Computed values

With r²SCAN, we obtain for HoHSe [#187] a modulus of rigidity (G) of 71.1 GPa, a Young's modulus (Y) of 170 GPa, a Poisson's ratio of 0.19, a mass density of 8.36 g/cm^3, a bulk modulus of 91.9 GPa and a universal elastic anisotropy index of 0.03.

With r²SCAN, we obtain for HfBe5 intermetallic [#191] a modulus of rigidity (G) of 124 GPa, a Young's modulus (Y) of 284 GPa, a Poisson's ratio of 0.15, a mass density of 6.11 g/cm^3, a bulk modulus of 134 GPa and a universal elastic anisotropy index of 0.47. In experiments on it, the density is 6.006 g/cm³ (X-ray density).

Calculations on VPO4·2H2O [P21/c] with r2SCAN+U yield a modulus of rigidity (G) of 36.6 GPa, a Young's modulus (Y) of 93.6 GPa, a Poisson's ratio of 0.28, a mass density of 2.67 g/cm^3, a bulk modulus of 69.2 GPa and a universal elastic anisotropy index of 0.55.

Calculations on Pd2Pt3 [I4/mmm] with r²SCAN yield a modulus of rigidity (G) of 62.8 GPa, a Young's modulus (Y) of 173 GPa, a Poisson's ratio of 0.37, a mass density of 17.5 g/cm^3, a bulk modulus of 230 GPa and a universal elastic anisotropy index of 0.58.

Calculations on Sr2Pb2CuFeO6 [#30] with r2SCAN+U yield a modulus of rigidity (G) of 34.9 GPa, a Young's modulus (Y) of 91.9 GPa, a Poisson's ratio of 0.32, a mass density of 7.17 g/cm^3, a bulk modulus of 82.8 GPa and a universal elastic anisotropy index of 0.91.

Calculations on Na2Cu2Si4O11·2H2O [P-1] with r²SCAN yield a modulus of rigidity (G) of 36.5 GPa, a Young's modulus (Y) of 93.5 GPa, a Poisson's ratio of 0.28, a mass density of 3.05 g/cm^3, a bulk modulus of 66.1 GPa and a universal elastic anisotropy index of 2.1.

With r²SCAN, we obtain for Sr2ZnRhO6 [I4/m] a modulus of rigidity (G) of 42.2 GPa, a Young's modulus (Y) of 116 GPa, a Poisson's ratio of 0.37, a mass density of 5.97 g/cm^3, a bulk modulus of 147 GPa and a universal elastic anisotropy index of 0.69.

With r²SCAN, we obtain for wurtzite AlP a modulus of rigidity (G) of 50.1 GPa, a Young's modulus (Y) of 127 GPa, a Poisson's ratio of 0.27, a mass density of 2.34 g/cm^3, a bulk modulus of 90.3 GPa and a universal elastic anisotropy index of 0.20. Experiment gives AlP (F-43m) a bulk modulus of 95 GPa. Experiment gives AlP (sphalerite, F-43m) a density of 2.36 g/cm³ (X-ray density).